DFT results

Formula; Space group; Theory; Effective mass of electrons [m0]
RaYCuFeO5; P4mm; r2SCAN+U; 0.95